* InGa2NpI6 [R3]: r2SCAN+U magnetisation 0.11 T
* V4Ga2N [I41/amd]: DFT (r2SCAN) magnetisation 0.32 T, spin polarisation at Fermi level -15 %
* La3FeC4 [C2/m]: DFT (r2SCAN) magnetisation 0.064 T, spin polarisation at Fermi level -26 %
* CuCr2WO8 [Cmmm]: r2SCAN+U magnetisation 0.28 T, spin polarisation at Fermi level 100 %
* Ba3InZr2O9 [P-3m1]: DFT (r2SCAN) magnetisation 0.052 T, spin polarisation at Fermi level -93 %
* MgCoRh2 [P4/mmm]: DFT (r2SCAN) magnetisation 0.80 T, spin polarisation at Fermi level -70 %
* Sc2Ti3Sn4 [P21/c]: DFT (r2SCAN) magnetisation 0.15 T, spin polarisation at Fermi level 15 %
* Fe3InSnS2 [R-3m]: DFT (r2SCAN) magnetisation 0.69 T, spin polarisation at Fermi level 15 %
* Fe2CoRh [P4/mmm]: DFT (r2SCAN) magnetisation 2.15 T, spin polarisation at Fermi level -53 %
* Cs3Cr2SnCl9 [C2]: r2SCAN+U+rVV10 magnetisation 0.22 T
* TaCo3 [R-3m]: DFT (r2SCAN) magnetisation 0.46 T, spin polarisation at Fermi level -91 %
* V3Cr2 [I4/mmm]: DFT (r2SCAN) magnetisation 0.17 T, spin polarisation at Fermi level -46 %
* CsCuVCl6 [C2]: r2SCAN+U+rVV10 magnetisation 0.044 T
* KNa2PuBr6 [R3]: r2SCAN+U magnetisation 0.17 T
* Ag2VF8 [C2/m]: r2SCAN+rVV10 magnetisation 0.080 T, spin polarisation at Fermi level -100 %
* NaEu3Ti4O12 [Pm]: DFT (r2SCAN) magnetisation 1.01 T, spin polarisation at Fermi level 99 %
* LaMnNiSi2 [I-4m2]: DFT (r2SCAN) magnetisation 0.54 T, spin polarisation at Fermi level 10 %
* Ca2Ni7 [R-3m]: DFT (r2SCAN) magnetisation 0.28 T, spin polarisation at Fermi level -56 %
* BiSc6O12 [R-3]: DFT (r2SCAN) magnetisation 0.052 T, spin polarisation at Fermi level -87 %
* Ti2Ni3Zn2 [R-3m]: DFT (r2SCAN) magnetisation 0.083 T, spin polarisation at Fermi level 50 %
* Fe4Ru8GaSi3 [R-3m]: DFT (r2SCAN) magnetisation 0.88 T, spin polarisation at Fermi level 78 %
* SrAg2AuBr8 [P2/m]: r2SCAN+rVV10 magnetisation 0.032 T, spin polarisation at Fermi level -55 %
* BeInVF6 [P1]: r2SCAN+U+rVV10 magnetisation 0.18 T
* Cs4Ce3ThTe8 [R-3m]: r2SCAN+rVV10 magnetisation 0.022 T, spin polarisation at Fermi level 23 %